[HSE06 on r2SCAN geometries] low-density amorphous InGaZnO₄ (5.53 g/cm³), In atom (with a share of the trapped electrons; neighbours O at 2.15, 2.22, 2.32 and 2.33 Å; nearest metal In at 2.92 Å; 2.92 Å from the defect) at interstitial H (charge -1; as a hydroxyl; nearest metals In at 2.5 Å, In at 2.7 Å, Zn at 2.7 Å, In at 2.7 Å and In at 2.9 Å) (remark: such values missed their lab check, which had only other elements; a learned potential made the glass; metals trap two of the electrons, and in HSE06 such forms are almost never as stable as charge +1; includes a lasting rearrangement of the glass): quadrupole coupling C_Q of ¹¹⁵In = -284 MHz, field-gradient asymmetry η = 0.26
[r2SCAN+rVV10] hydroxylated α-cristobalite SiO₂(101) (single silanols, 4.9 OH/nm²), band of the antisymmetric N-C stretch of CH3 bonded to N (mixed with the rock of CH3 bonded to N; bend of OH bonded to Si; the lower in wavenumber of 2 such; one mode per cell) at the reacting site after the step O-H* + HfCp(NMe2)3 → O-Hf(C5H5)(NMe2)2* + HNMe2, cell covering 1.6 square nanometres (remark: not checked against measurements; the product may have lower forms): infrared intensity (per cell, field normal to the surface) = 6.2 km/mol